{"formula": "monoclinic Zr₃TiMo₄Ge₄", "sg": "Pm, No. 6", "xc": "r2SCAN meta-GGA", "mean separation ⟨d⟩ between zirconium and its 15 closest neighbors [Å]": 3.126, "mean separation ⟨d⟩ between titanium and its 15 closest neighbors [Å]": 3.096}